First-principles data

Q: What does r2SCAN meta-GGA give for InAlN₂ in P4̄m2?
A: The shear elastic modulus is 85 GPa and the Young's modulus E is 219 GPa.

Task: estimate the HSE06 hybrid DFT result for SbBrF₂ in Pca2₁.
Answer: computed E_g^dir 4.93 eV and computed band gap with SOC 4.61 eV

Q: What does phonons alone in PBEsol, at 300 K, with spin-orbit coupling give for Ru₃OsSi₄ in Im3̄m?
A: The ρ_ph(300 K) with SOC is 5.03 micro-ohm cm and the conduction-electron mean free path at 300 K with spin-orbit effects included is 37.9 nm.

Q: What does AMSET (on r2SCAN's bands) give for CdSe in Pa-3 (wavelength: 630, thickness: 500, diameter: 5, bias: 0, gap: HSE06, bands: semilocal)?
A: The electron drift mobility in the photodiode is 910.5 cm2/V·s and the hole mobility in the photodiode is 24.1 cm2/V·s.

Q: What does r2SCAN meta-GGA give for Ca3GaN in Pm-3m?
A: The computed band gap is 0.00 eV.

Task: estimate the r2SCAN meta-GGA result for ScZr₇Ru(101̄1) surface in R3.
Answer: surface formation energy 1.56 J m⁻²

Task: estimate the HSE06 hybrid DFT result for ScNb₃O₆ in R3̄.
Answer: magnetic moment per atom 0.00 Bohr magnetons per atom

Task: estimate the HSE06 hybrid DFT result for AlSiSe₃ in P3̄1m.
Answer: computed band gap 2.52 eV